HSE06 predicts that AgCsF₂ (space group R3̄m, #166) has a theoretical minimum direct band gap of 5.250 eV.
evGW@r2SCAN gives Cs2MgSnTe4 (space group I-42m) a theoretical minimum direct band gap of 3.191 eV.